DFT-r2SCAN run on TaRhGa2 (space group P4/mmm) finished: absorptive part ε2 of the interband dielectric function averaged from 800 to 2500 nm = 32
DFT-r2SCAN run on Nb2RhPd (space group P4/mmm) finished: width of the hyperbolic region = 0.00 eV, absorptive part ε2 of the interband dielectric function averaged from 800 to 2500 nm = 44
DFT-r2SCAN run on ScPtZn4 (space group P6/mmm) finished: imaginary part of the interband dielectric function at 3 eV = 9.8, imaginary part of the interband dielectric function at 5 eV = 9.1
DFT-r2SCAN run on Ir4SiP (space group P4/mmm) (remark: metallic, and in good metals electrons carry most of the heat) finished: electronic thermal conductivity from the Wiedemann–Franz law at 300 K = 110 W m-1 K-1, bulk-to-shear modulus ratio = 3.51, longitudinal acoustic velocity = 5.01 km s⁻¹, speed of sound (transverse waves) = 2.28 km s⁻¹, mean sound velocity vm = 2.57 km s⁻¹, Debye characteristic temperature = 314 K, amorphous limit of the lattice thermal conductivity = 0.90 W m-1 K-1
DFT-r2SCAN run on Cr8Ru (space group I4/mmm) finished: modulus of rigidity = 117 GPa, Young's modulus = 269 GPa, ν = 0.15, density ρ = 7.34 g/cm^3, bulk modulus (K) = 129 GPa, universal elastic anisotropy index = 0.04
r2SCAN+rVV10 run on TaSeS (space group R3m) finished: incompressibility = 51 GPa
DFT-r2SCAN run on PdAu4Zn (space group C2/m) finished: Pd 4d projected DOS at the Fermi level (states/eV per Pd atom) = 0.33, Au 5d projected DOS at the Fermi level (states/eV per Au atom) = 0.093, Zn 3d projected DOS at the Fermi level (states/eV per Zn atom) = 0.005
DFT-r2SCAN run on Y3Fe (space group Cmcm) finished: modulus of rigidity = 27.8 GPa, Young's modulus = 69.4 GPa, ν = 0.25, density ρ = 4.91 g/cm^3, bulk modulus (K) = 45.6 GPa, universal elastic anisotropy index = 0.24